Simulation summary

| crystal | space group | case | functional | result | observed |
|---|---|---|---|---|---|
| zinc-blende CdS | F-43m | - | GW (G0W0 from PBE) | calculated Eg^dir 1.939 eV | band gap = 2.4 eV (zincblende, 300 K, direct) |
| ordered SnS₀.₅Se₀.₅ | R-3m | -1.5% biaxial strain in the (11-20) plane, other dimensions held | LAK | E_strain 4.446 meV atom⁻¹; ⟨σ∥⟩ (tension positive) -1.764 GPa | - |
| ZrSeTe | - | isolated sheet | hybrid DFT (HSE06) | calculated band-gap energy 0.82 eV | - |
| ordered ZrCoSb₀.₇₅P₀.₂₅ | P-43m | - | DFT-PBE | hole effective mass (harmonic mean over directions) 1.652 mₑ; isotropic shear modulus μ (Hill approximation) 77.47 GPa; VRH Young's modulus 196.3 GPa; elastic stiffness c11 269.9 GPa; elastic stiffness c12 75.97 GPa | - |
| Ba₂RuTaO₆ | Fm-3m | - | DFT-PBEsol | near-Fermi-level density of states (DOS, window half-width ≈ 0.2 eV) 0.346 states/eV per atom; degree of spin polarisation around EF -77.54 %; highest spin magnetic moment among all atomic sites 0.579 μ_B; isotropic shear modulus μ (Hill approximation) 98.20 GPa; VRH Young's modulus 250.7 GPa; ν (Hill average) 0.277 | - |
| α-cristobalite SiO2 | P41212 | -1.5% uniaxial strain along [001], other dimensions held | Vashishta (force field) | E_strain 0.262 meV atom⁻¹; uniaxial tensile stress (negative in compression) -0.405 GPa | - |
| La2FeAlO6 | P4/mmm | - | DFT-PBEsol | near-Fermi-level density of states (DOS, window half-width ≈ 0.2 eV) 0.259 states/eV per atom; degree of spin polarisation around EF -58.04 % | - |
| TiHf₂NbO₈ | Cmm2 | - | DFT (LDA) | highest spin magnetic moment among all atomic sites 0.378 μ_B | - |